First-principles data

H₂O adsorbed on the clean Ru(101̄0) surface, coverage 1.09 per nm², intact by rev-vdW-DF2 (remark: the same calculation in r2SCAN+rVV10 missed its lab check) → adsorption energy, negative when adsorption is favourable -0.71 eV
SiCl₃OCH(CH₃)₂(ads) on the mixed Si–Ti termination of C54-TiSi₂(131) (unit cell edges a < b < c) by rev-vdW-DF2 (remark: this method missed its lab check) → surface binding energy of the adsorbate, E_b (negative if bound) -1.19 eV, formation energy relative to CH₄(g), H₂O(g), SiH₄(g), HCl(g) and H₂(g) -2.46 eV